Simulation summary

Q: What does N12 give for NbTi2P in #63?
A: The calculated band gap is 0.0 eV.

Task: estimate the MACE-MPA-0 (machine-learned potential) result for an Al-for-In substitution (Al_In) in In2MgSr8 in #71 (1 in 6).
Answer: substitution energy 0.8 eV

Task: estimate the WC result for an As-for-S substitution (As_S) in GaBiO2S in #99 (1 in 6).
Answer: total spin moment per cell 1 μB and maximum spin magnetic moment on a single atom 0.533 μB

Q: What does HSE give for the (110) surface of Ti3Ru in P4/mmm (4.3 Å film)?
A: The workfunction is 4.1 eV.

Q: What does SG4 give for a neutral Se vacancy (V_Se) (next to 3 Mo) in MoNbS2Se2 in #44 (24-atom cell, from the pure elements) (remark: doubtful: it includes the strain energy of another functional's geometry)?
A: The defect formation enthalpy ΔH_f is 3.3 eV.

Task: estimate the HLE16 result for ordered Ba2AsCl0.5I0.5 in #10.
Answer: calculated max. energy gap near E_F 2.048 eV and calculated HOMO-LUMO energy gap ΔE_HL 2.048 eV

Q: What does r²SCAN give for the (100) surface of FrLiMgTe2 in I-4m2 (6.9 Å film) (remark: doubtful: the cells may differ in a second way, such as a distortion that only some of them made, so their differences needn't come from the stated change)?
A: The electron affinity (EA) is 2.7 eV.

Q: What does SevenNet-l3i5 (machine-learned potential) give for a (001)-oriented Ag2Pd surface in #62 (4.5 Å film)?
A: The surface energy σ is 1.0 J m⁻².

Task: estimate the GGA-PBEsol result for Cd2OSe in #122.
Answer: mean atomic volume 21 A^3/atom

Q: What does r2SCAN+rVV10 give for a (11-20)-oriented PbPdF6 surface in #166 (3.7 Å film)?
A: The electron affinity (EA) is 6.5 eV.

Q: What does r2SCAN+rVV10 give for Ba2SrCaBi2 in P-4m2?
A: The mean atomic volume is 40 A^3/atom.

Task: estimate the DFT-LDA result for a (10-10)-oriented RhNiF6 surface in #148 (5.7 Å film).
Answer: surface energy σ 0.9 J m⁻²